Calculations on hexagonal Zr<sub>3</sub>NiPdAuZn<sub>3</sub> (P-6, #174) with DFT (r2SCAN) yield a zz component of the Zn electric-field-gradient tensor in its principal axis system of -2.46 ×10²¹ V/m², an EFG asymmetry parameter η at the Zn site of 0.87, a magnitude of C<sub>Q</sub>(Zn) of 7.27 MHz and a highest-frequency Zn NQR line of 1.96 MHz. Calculations on VW2Mo5 (I4/mmm) with DFT (r2SCAN) yield a zz component of the V electric-field-gradient tensor in its principal axis system of 0.12 ×10²¹ V/m², an EFG asymmetry parameter η at the V site of 0.00, a magnitude of C<sub>Q</sub>(V) of 0.148 MHz, a highest-frequency V NQR line of 0.032 MHz, a zz component of the W electric-field-gradient tensor in its principal axis system of 1.30 ×10²¹ V/m² and an EFG asymmetry parameter η at the W site of 0.24. With DFT (r2SCAN), we obtain for YZn10Al2 (Fmmm) a zz component of the Y electric-field-gradient tensor in its principal axis system of 1.52 ×10²¹ V/m², an EFG asymmetry parameter η at the Y site of 0.25, a zz component of the Al electric-field-gradient tensor in its principal axis system of -0.53 ×10²¹ V/m², an EFG asymmetry parameter η at the Al site of 0.85, a magnitude of C<sub>Q</sub>(Al) of 1.89 MHz and a highest-frequency Al NQR line of 0.512 MHz. With DFT (r2SCAN), we obtain for Th(SeO3)(SeO4) (P21/c) a zz component of the Th electric-field-gradient tensor in its principal axis system of -22.3 ×10²¹ V/m², an EFG asymmetry parameter η at the Th site of 0.28, a magnitude of C<sub>Q</sub>(Th) of 1674 MHz and a highest-frequency Th NQR line of 495 MHz. With r2SCAN+U, we obtain for monoclinic Sr<sub>5</sub>Fe<sub>4</sub>WO<sub>15</sub> (C2/m, #12) a zz component of the W electric-field-gradient tensor in its principal axis system of -2.77 ×10²¹ V/m² and an EFG asymmetry parameter η at the W site of 0.18. Calculations on Zr2PtAl3 (P63/mmc) with DFT (r2SCAN) yield a zz component of the Zr electric-field-gradient tensor in its principal axis system of -1.01 ×10²¹ V/m², an EFG asymmetry parameter η at the Zr site of 0.11, a magnitude of C<sub>Q</sub>(Zr) of 4.28 MHz, a highest-frequency Zr NQR line of 1.28 MHz, a zz component of the Al electric-field-gradient tensor in its principal axis system of 1.19 ×10²¹ V/m² and an EFG asymmetry parameter η at the Al site of 0.55. Calculations on monoclinic ZnMoF<sub>5</sub> (C2/c, #15) with r2SCAN+U yield a zz component of the Zn electric-field-gradient tensor in its principal axis system of -6.63 ×10²¹ V/m², an EFG asymmetry parameter η at the Zn site of 0.11, a magnitude of C<sub>Q</sub>(Zn) of 19.5 MHz, a highest-frequency Zn NQR line of 5.85 MHz, a zz component of the Mo electric-field-gradient tensor in its principal axis system of 6.26 ×10²¹ V/m² and an EFG asymmetry parameter η at the Mo site of 0.33. Calculations on Y2Mn5Co12 (R-3m) with DFT (r2SCAN) yield a zz component of the Y electric-field-gradient tensor in its principal axis system of 1.82 ×10²¹ V/m² and an EFG asymmetry parameter η at the Y site of 0.00.